Computed values

1. near-interfacial oxygen vacancy in the HfO2/Si(001) system, 6.5 Å into the amorphous HfO2 from interface 1, the upper (001) face of Si against HfO2, total charge 0, reaction: the O vacancy + H2 → 2 H on its cations: RPBE (remark: one path at one site in one model; the H2 is bound to the site; not checked against measurements) formation energy of the final state from the neutral site and gas-phase H2 -0.73 eV
2. O monovacancy near the interface of SnO(001) capped with amorphous Al2O3, 2.7 Å into the amorphous Al2O3 from interface 1, total charge 0, reaction: the O vacancy + H2 → 2 H on its cations: RPBE (remark: one path at one site in one model; the products have a lower arrangement; not checked against measurements) formation energy of the final state from the neutral site and gas-phase H2 -0.51 eV
3. near-interface V_O at Ge(001)/GeO2, interface model 2, 1.5 Å into the Ge from interface 1, total charge 0, reaction: Ge-Ge + H2 → Ge-H + H-Ge: HSE (remark: one path at one site in one model; the products have a lower arrangement; not checked against measurements) formation energy of the final state from the neutral site and gas-phase H2 1.31 eV
4. O vacancy near the interface of SiO2 on relaxed Si0.25Ge0.75(001), 1.4 Å into the amorphous SiO2 from interface 1, total charge 0, reaction: Si-Si + H2 → Si-H + H-Si: HISS (remark: one path at one site in one model; the products have a lower arrangement; not checked against measurements) formation energy of the final state from the neutral site and gas-phase H2 0.90 eV